HSE06 on r2SCAN geometries run on Br-doped ZnO (P63mc, 6.25% of O sites substituted, 2.6×10²¹ cm⁻³), neutral dopants in a periodic supercell, undoped r2SCAN lattice parameters, without SOC (remark: not checked against measurements) finished: impurity scattering potential for electrons (rms matrix element times cell volume) at q = 0.60 Å⁻¹ and 1.05 eV from the conduction band edge = 89 eV Å³
LAK on r2SCAN geometries run on SiC (polytype 3C, space group F-43m, dopant As, C-site dopant occupancy 6.25%, concentration 3.0×10²¹ cm⁻³), neutral dopants in a periodic supercell, undoped r2SCAN lattice parameters, without SOC (remark: not checked against measurements) finished: impurity scattering potential for electrons (rms matrix element times cell volume) at q = 1.44 Å⁻¹ and 0.00 eV from the conduction band edge = 110 eV Å³
TASK on r2SCAN geometries run on ZnO (P63mc) with Ge on 2.08% of the Zn sites (8.8×10²⁰ cm⁻³), periodic array of neutral dopants, at the undoped r2SCAN lattice, no spin-orbit coupling (remark: not checked against measurements) finished: impurity scattering potential for electrons (rms matrix element times cell volume) at q = 0.60 Å⁻¹ and 1.05 eV from the conduction band edge = 130 eV Å³
LAK on r2SCAN geometries run on InGaZnO4 (R3m) with W on 25% of the In sites (3.1×10²¹ cm⁻³), crystal with Ga and Zn in separate layers, periodic array of neutral dopants, at the undoped r2SCAN lattice, no spin-orbit coupling (remark: not checked against measurements; dopant states pin the Fermi level, so the carrier count is an estimate) finished: impurity scattering potential for electrons (rms matrix element times cell volume) at q = 1.12 Å⁻¹ and 2.69 eV from the conduction band edge = 17 eV Å³
LAK on r2SCAN geometries run on Si (Fd-3m) doped with 0.463 at.% substitutional Ge (2.3×10²⁰ cm⁻³), neutral dopants in a periodic supercell, undoped r2SCAN lattice parameters, without SOC (remark: not checked against measurements; the relaxation didn't fully converge) finished: impurity scattering potential for electrons (rms matrix element times cell volume) at q = 0.39 Å⁻¹ and 0.00 eV from the conduction band edge = 11 eV Å³
LAK on r2SCAN geometries run on InGaZnO4 (R3m) with Zr on 6.25% of the Zn sites (7.7×10²⁰ cm⁻³), crystal with Ga and Zn in separate layers, periodic array of neutral dopants, at the undoped r2SCAN lattice, no spin-orbit coupling (remark: not checked against measurements) finished: impurity scattering potential for electrons (rms matrix element times cell volume) at q = 0.60 Å⁻¹ and 1.09 eV from the conduction band edge = 13 eV Å³
LAK on r2SCAN geometries run on R3m InGaZnO4 with 11.1% of the Ga atoms replaced by Ge (1.4×10²¹ cm⁻³), Ga/Zn layer-ordered crystal, periodic neutral dopants, pristine r2SCAN cell, no SOC (remark: not checked against measurements) finished: impurity scattering potential for electrons (rms matrix element times cell volume) at q = 0.73 Å⁻¹ and 1.51 eV from the conduction band edge = 52 eV Å³
r²SCAN run on 4H-SiC (P63mc) with Sb on 1.56% of the Si sites (7.6×10²⁰ cm⁻³), periodic array of neutral dopants, site beside 4 C (hexagonal), at the undoped r2SCAN lattice, site symmetry 3m, no spin-orbit coupling (remark: not checked against measurements; another form is close in energy, and other methods may prefer it) finished: impurity scattering potential for electrons (rms matrix element times cell volume) at q = 1.18 Å⁻¹ and 0.00 eV from the conduction band edge = 3 eV Å³
TASK on r2SCAN geometries run on GaN (P63mc) with Se on 2.08% of the N sites (9.2×10²⁰ cm⁻³), periodic array of neutral dopants, at the undoped r2SCAN lattice, no spin-orbit coupling (remark: not checked against measurements) finished: impurity scattering potential for electrons (rms matrix element times cell volume) at q = 0.61 Å⁻¹ and 1.21 eV from the conduction band edge = 65 eV Å³
r²SCAN run on Ia-3 phase of In2O3 with lutetium incorporated at 3.12% of its indium sites (9.5×10²⁰ dopants per cm³), uncharged dopants in a regular array, each next to 6 oxygen atoms, r2SCAN lattice as before doping, point symmetry 2 at the dopant, SOC ignored (remark: not checked against measurements; another form is close in energy, and other methods may prefer it) finished: impurity scattering potential for electrons (rms matrix element times cell volume) at q = 0.62 Å⁻¹ and 1.21 eV from the conduction band edge = 44 eV Å³
TASK on r2SCAN geometries run on 3C-SiC (F-43m) with As on 3.7% of the Si sites (1.8×10²¹ cm⁻³), periodic array of neutral dopants, at the undoped r2SCAN lattice, no spin-orbit coupling (remark: not checked against measurements) finished: impurity scattering potential for electrons (rms matrix element times cell volume) at q = 0.96 Å⁻¹ and 0.89 eV from the conduction band edge = 18 eV Å³
LAK on r2SCAN geometries run on R3m InGaZnO4 with 11.1% of the Zn atoms replaced by Nb (1.4×10²¹ cm⁻³), Ga/Zn layer-ordered crystal, periodic neutral dopants, pristine r2SCAN cell, no SOC (remark: not checked against measurements) finished: impurity scattering potential for electrons (rms matrix element times cell volume) at q = 0.73 Å⁻¹ and 1.51 eV from the conduction band edge = 10 eV Å³